## gas-phase dissociative ionization e⁻ + Fe(CO)3(NMe3) → Fe(CO)3⁺ + NMe3 + 2 e⁻
ωB97M-V//ωB97X-D3(BJ) results
remark: not checked against measurements; far from the other functionals
thermodynamic threshold energy at 0 K: 7.96 eV